DFT results

Si, interstitial Ni (Niᵢ) / hybrid DFT (HSE06) (remark: this charge state isn't settled) / distance from the Ni atom to its nearest neighbour, Si (charge +1): 2.30 Å
zinc-blende Ge₀.₅Si₀.₅, interstitial Ni (Niᵢ) / hybrid DFT (HSE06) / distance from the Ni atom to its nearest neighbour, Si (charge +1): 2.31 Å / distance from the Ni atom to its nearest neighbour, Si (charge 0): 2.29 Å
4H-SiC, substitutional Ni impurity at the C site (Ni_C), on the 2a site with 4 Si neighbours at a mean 1.89 Å / DFT (r2SCAN) (remark: this charge state isn't settled) / distance from the Ni atom to its nearest neighbour, Si (charge -1): 2.04 Å / displacement of the Ni atom from the lattice site (charge -1): 0.24 Å